Computed values

[r²SCAN+rVV10] ZrSnTe4 (Cmc21): calculated energy gap = 0.3 eV